Q: What does DFT-r2SCAN give for Ga3Pt8La3 in C2/m, no. 12?
A: The interband contribution to ε_2 at 0.5 eV is 81, the interband contribution to ε_2 at 0.75 eV is 51, the interband contribution to ε_2 at 1 eV is 41, the interband contribution to ε_2 at 1.25 eV is 35, the interband contribution to ε_2 at 1.5 eV is 25 and the interband contribution to ε_2 at 2 eV is 20.